Calculated properties

(101) face of alpha-cristobalite SiO2 carrying 4.9 hydroxyls per square nanometre as single silanols, Al atom (bonded to 3 C, and to O of the surface) of intact adsorbed Al2Me6, coverage 0.61 per nm²
functional: HSE06 ΔSCF on r²SCAN+rVV10 geometries
remark: its lab check passed, but had no case like this; partly dissociated, with a bond stretched by over 18%; its calibration, in a metal, may not carry over
Al 2p3/2 core-electron binding energy (CEBE) from the adsorbate-free substrate's vacuum level on a scale anchored to one measured line: 78.37 eV

2H-MoSe2:Nb (P63/mmc, 12.5% Mo-site substitution, [Nb] = 2.0×10²¹ cm⁻³), bulk layered crystal, periodic array of neutral dopants, at the undoped r2SCAN+rVV10 lattice
functional: r²SCAN on r²SCAN+rVV10 geometries
remark: not checked against measurements
spin-orbit correction to the Fermi level's depth below the valence band maximum of the undoped host with rigid bands at the same hole density: -0.015 eV

silicon (100) surface, 2×1 dimer reconstruction, with one hydrogen atom on each dimer atom, reaction Si-H* + MoO2Cl2 → Si-Cl* + MoHO2Cl at a full inhibitor layer of butylphosphonic acid (bound by BuPO3H2 + H* → PC4H10O3* + H2; 5.1 per nm²), less one molecule per cell,, 1.18 nm² cell
functional: rev-vdW-DF2//r²SCAN+rVV10
remark: not checked against measurements; from a constrained structure, not a true saddle
TS energy relative to separated reactants: 0.88 eV
activation energy Ea referenced to the adsorbed state: 1.58 eV
transition-state energy difference between the inhibited and uninhibited surfaces (inhibited − uninhibited, each at its best site): 0.33 eV

α-phase AlF3(11-20), ligand transfer F* + TiCl4 → Cl* + TiFCl3, which hands Cl to a top Al atom (originally bonded to 5 F), 1.39 nm² cell
functional: ωB97M-V//r²SCAN+rVV10
remark: r2SCAN+rVV10 missed its lab check on barriers; a higher saddle may lie on the way; a lower path may exist
TS energy relative to separated reactants: -1.16 eV
barrier for the reverse step, starting from the adsorbed products: 0.48 eV
largest cumulative energy rise from any state to a later one on the reaction and desorption pathway: 1.64 eV

free pair of neutral manganese and nickel atoms, lowest electronic state found, head-on collision, by centre-of-mass energy
functional: scalar-relativistic r²SCAN
remark: not checked against measurements
distance of closest approach at 1000 eV: 0.518 Å
distance of closest approach at 3000 eV: 0.3647 Å

β-Si3N4(0001) slab carrying 6.0 OH and 6.0 NH surface groups per nm², inhibitor layer of butanal (bound by butanal + H* → C4H9O*), 1.50 nm² cell
functional: rev-vdW-DF2//r²SCAN+rVV10
remark: r2SCAN+rVV10 missed its lab check on layers' densities and losses; the slab has a lower form; this layer may not form
reaction energy per added molecule from 4 to 4.7 per nm²: -0.46 eV
reaction energy per added molecule from 4.7 to 5.3 per nm²: -0.56 eV
reaction energy per added molecule from 5.3 to 6 per nm²: -0.29 eV
reaction energy per added molecule from 6 to 6.7 per nm²: 4.35 eV

α-calcium fluoride, O-for-F substitution next to a vacant F site (O_F–Va_F), charge 0, C2v symmetry, local vibrational mode: the 2nd highest of 3
functional: DFT-r2SCAN
remark: may lie within the host's longitudinal optical band
fraction of the mode's kinetic energy localized on the defect's O atom: 0.44
fraction of the mode's kinetic energy on a Ca atom 2.27 Å from the defect's O atom: 0.03
kinetic energy fraction of the mode localized on the larger contributor of the 2 Ca neighbors at 2.21 Å from the defect O: 0.02
kinetic energy fraction of the mode localized on the smaller contributor of the 2 Ca neighbors at 2.21 Å from the defect O: 0.02
fraction of the mode's kinetic energy on a Ca atom 2.28 Å from the defect's O atom: 0.02
tilt of the defect O atom's oscillation direction away from ⟨110⟩: 15 degrees

Ge (Fd-3m), Ga on Ge's site at the intrinsic stacking fault on (111), charge 0, with its carrier, as in a heavily doped crystal
functional: HSE06 on r²SCAN geometries (VASP)
remark: not checked against measurements; the cell has little or no gap
segregation energy at the site closest to the fault plane (negative = bound): -0.046 eV

SiMe3Cl adsorbed on bare Al(111), coverage 0.91 per nm², intact
functional: vdW-DF2
remark: the same calculation in r2SCAN+rVV10 missed its lab check
adsorption energy, negative when adsorption is favourable: -0.38 eV

interstitial hydrogen in amorphous indium gallium zinc oxide (In:Ga:Zn = 5:1:6), 162-atom sample no. 1
functional: DFT-r2SCAN
remark: a learned potential made the glass; the activation energy is too high, to judge by measurements
percolation barrier for migration, referenced to the deepest site, charge +1: 1.17 eV

(2×2) phase of fcc-site O on Ir(111) at 1/4 ML coverage, surface Ir atom (bonded to H and 9 Ir; 1.2 Å below the adsorbate-free surface's top heavy atom) beside intact adsorbed SiMe3(NHSiMe3), coverage 0.98 per nm²
functional: r²SCAN+rVV10
iridium–hydrogen bond length: 1.96 Å
length of the shortest iridium–iridium bond: 2.71 Å
largest bond length d(Ir–Ir): 2.73 Å

amorphous Al2O3 with 7.2 OH per nm², band of the Al-O stretch of OH bonded to Al (mixed with the bend of OH bonded to Al; the 3rd highest in wavenumber of 3 such; one mode per cell), 1.1 nm² cell
functional: rev-vdW-DF2
remark: one small patch, and a learned potential made the glass
average length of the bonds undergoing the stretching vibration: 1.812 Å

PtAl (P213), freestanding [100]-oriented nanowire, 1.2 nm in diameter,, 38 atoms per repeat, as Al19Pt19, 300 K, current along the wire
functional: DFT-r2SCAN
remark: not checked against measurements
ballistic conductance at E − EF = -0.2 eV: 3.13 G₀
ballistic conductance at E − EF = -0.1 eV: 2.68 G₀
ballistic conductance at E − EF = +0.1 eV: 3.69 G₀
ballistic conductance at E − EF = +0.2 eV: 4.08 G₀

wurtzite cadmium selenide, Ga-for-Cd substitution (Ga_Cd), with the pure elements as reservoirs
functional: rev-vdW-DF2 with HSE06 band edges
remark: not checked against measurements
defect formation enthalpy with the Fermi energy at midgap: -0.34 eV
q minimizing the formation energy E_f(q) at EF = Eg/2 above the VBM: 1 e

nickel disilicide (NiSi2) (Fm-3m), P-for-Si substitution (P_Si)
functional: PBEsol + defect scattering theory
remark: not checked against measurements; the real crystal may never be dilute in its defects
Δρ0/c in the dilute limit: 4.16 μΩ cm per at.%

clean TiN(100) surface, reaction SiMe2(NMe2)2 → C6H17N2Si* + H* (by C-H scission, on the surface's metal atoms; SiMe2(NMe2)2 = bis(dimethylamino)dimethylsilane), 1.16 nm² cell
functional: RPBE//r²SCAN+rVV10
remark: not checked against measurements
ΔEr for forming the adsorbed products from the non-interacting reactants: 1.52 eV

bare NiAl(110), surface Al atom (bonded to 6 Ni and 4 Al, and to C of the adsorbate; level with the adsorbate-free surface's top heavy atom) beside reacted ZnMe2 (split into CH3Zn (on Al and Ni) and CH3 (on Al and Ni)), coverage 1.08 per nm²
functional: RPBE ΔSCF on r²SCAN+rVV10 geometries
remark: its lab check passed, but had no case like this; its calibration, in a metal, may not carry over; other products may be lower
Al 2p3/2 XPS peak position on a Fermi-referenced binding-energy scale calibrated with one measured line: 72.76 eV

S monovacancy near the interface of h-BN-capped monolayer MoS2, 1.5 Å into the monolayer MoS2 from interface 1, total charge 0, reaction: the S vacancy + H2 → 2 H on its cations
functional: r²SCAN+rVV10
remark: one path at one site in one model; may include a change elsewhere in the stack; a lower spin state wasn't relaxed; not checked against measurements
apparent reaction barrier measured from the isolated neutral site and gaseous H2: 0.67 eV

the gas-phase dissociative ionization e⁻ + Ir(CO)2(NO) → Ir(CO)2 + NO⁺ + 2 e⁻
functional: B2GP-PLYP-D3(BJ)//ωB97X-D3(BJ)
remark: not checked against measurements
thermodynamic threshold (T = 0 K): 11.62 eV

bare GaN(10-10), C atom (in C6H18HfN3; bonded to 3 H and N; one of 6 alike) of the adsorbed product of the step Hf(NMe2)4 → Hf(NMe2)3* + NMe2*, coverage 1.01 per nm²
functional: PBEsol ΔSCF on r²SCAN+rVV10 geometries
remark: its lab check passed, but had no case like this; the product may have lower forms
C 1s core-electron binding energy (CEBE) from the adsorbate-free substrate's vacuum level on a scale anchored to one measured line: 291.32 eV

regular Al-O bond near the interface of Al2O3 on GaN(0001), 1.6 Å into the amorphous Al2O3 from interface 1, the Ga face, (0001), of GaN against Al2O3, total charge 0, reaction: Al-O + H2O → Al-OH + H-O
functional: DFT-r2SCAN
remark: one path at one site in one model; the bonds that change differ from those named; a higher saddle may be missing; more than one step, with one saddle converged; not checked against measurements
apparent reaction barrier measured from the isolated neutral site and gaseous H2O: 1.19 eV

clean Mo(110), ordered monolayer of the amine C10H6F17N (R-NH2 → RNH2*, R = 1H,1H,2H,2H-perfluorodecyl), 2.86 molecules per nm², 1 per cell
functional: rev-vdW-DF2
number of tail bonds in the gauche conformation: 0 per cell
average number of bonds anchoring the adsorbate to the surface: 1 per molecule
N(molecule)–Mo(surface) bond length: 2.32 Å

gas-phase electron-impact dissociative ionization e + AlBr3(C2H4) → AlBr3⁺ + C2H4 + 2e
functional: ωB97M-V//ωB97X-D3(BJ)
remark: not checked against measurements
thermodynamic threshold (T = 0 K): 10.97 eV

clean W(110) vs. amorphous SiO2 with 4.1 OH/nm², initial uptake of (cyclopentadienyl)tris(dimethylamido)hafnium after the inhibitor N,N-dimethylaniline (100 Pa; a full layer wherever it stays), precursor at 10 Pa
functional: transition-state theory on optB88-vdW//r²SCAN+rVV10 (no better than guessing on published processes)
remark: r2SCAN+rVV10 missed its lab check on sticking probabilities; first steps on ideal surfaces, not a film's selectivity; one patch of a glass that a learned potential made; the slab has a lower form; this approach missed its lab check on selectivity; uptake on W(110) is rough
decadic logarithm of the uptake rate ratio r(W(110))/r(SiO2) at 150 °C: -17.5
decadic logarithm of the uptake rate ratio r(W(110))/r(SiO2) at 250 °C: -16.3
decadic logarithm of the uptake rate ratio r(W(110))/r(SiO2) at 350 °C: -15.4

a free-standing (101) film of 16 cation layers cut from polar orthorhombic (Pca21) HfO2, polar axis c, bare, faces named by its polarization as cut
functional: r²SCAN+rVV10
remark: this method missed its lab check; the film left that phase as it relaxed, and what it became depends on the search; the phase may yet survive in DFT; a lower form may have been missed
deviation of the cation interplanar spacing d_7,8 from its bulk value (planes indexed from the surface with positive polarization charge): -9.0 %
deviation of the cation interplanar spacing d_8,9 from its bulk value (planes indexed from the surface with positive polarization charge): 11.3 %
deviation of the cation interplanar spacing d_9,10 from its bulk value (planes indexed from the surface with positive polarization charge): -12.3 %
deviation of the cation interplanar spacing d_10,11 from its bulk value (planes indexed from the surface with positive polarization charge): 12.8 %
deviation of the cation interplanar spacing d_11,12 from its bulk value (planes indexed from the surface with positive polarization charge): -13.8 %
deviation of the cation interplanar spacing d_12,13 from its bulk value (planes indexed from the surface with positive polarization charge): 14.7 %

C2H6/Ni(111)
functional: detailed balance with unit sticking on r²SCAN+rVV10//rev-vdW-DF2
remark: the same calculation in rev-vdW-DF2 missed its lab check on binding energies
desorption rate constant at 200 °C, log10(k/s⁻¹): 11.0
desorption rate constant at 300 °C, log10(k/s⁻¹): 11.4
desorption rate constant at 400 °C, log10(k/s⁻¹): 11.7

Li/Ti co-doped rocksalt AlN with 4.17% Li and 8.33% Ti on the cation sites, stress-free, one quasi-random Al42Ti4Li2N48 cell
functional: HSE06 on r²SCAN+rVV10 geometries
remark: this method missed its lab check
calculated Eg (counting any defect levels): 2.2 eV

InAs (F-43m) with Zn on 3.7% of the In sites (6.6×10²⁰ cm⁻³), periodic array of neutral dopants, at the undoped r2SCAN+rVV10 lattice, no spin-orbit coupling
functional: LAK on r²SCAN geometries
remark: not checked against measurements
VBM position above EF: 0.192 eV
Fermi level position below the conduction band minimum: 0.776 eV

a free-standing (111) film of 5 cation layers cut from polar orthorhombic (Pca21) Hf0.5Zr0.5O2, polar axis c, Hf and Zr in alternate planes, 1×2 cell, with 3 × (F⁻ added on the positive face and O replaced by F on the negative face) per 91 Å² cell
functional: r²SCAN+rVV10
remark: not checked against measurements
average cation Bader charge in cation layer 1 (counted from the positive polar surface): 2.66 e
average cation Bader charge in cation layer 2 (counted from the positive polar surface): 2.67 e
average cation Bader charge in cation layer 3 (counted from the positive polar surface): 2.67 e
average cation Bader charge in cation layer 4 (counted from the positive polar surface): 2.67 e
average cation Bader charge in cation layer 5 (counted from the positive polar surface): 2.66 e

polar Pca2₁ phase of HfO2 with 18.8 cat.% Ce, stress-free, one quasi-random Hf26Ce6O64 cell, uniform polarization reversal with the polar and spacer layers swapping roles
functional: r²SCAN+rVV10
mean anion displacement relative to the cations: 0.516 Å
effective charge of an anion over its travel: -1.92 e

an isolated pair of neutral Mg and Mn atoms, lowest electronic state found, spin-unrestricted
functional: scalar-relativistic ωB97M-V
remark: unlike r2SCAN's
Nα − Nβ at R = 1.1 Å: 3

purple gold (AuAl2) (Fm-3m), C interstitial defect (C_i)
functional: LAK + defect scattering theory
remark: not checked against measurements; spin-orbit coupling would change it
Δρ0/c in the dilute limit: 16.9 μΩ cm per at.%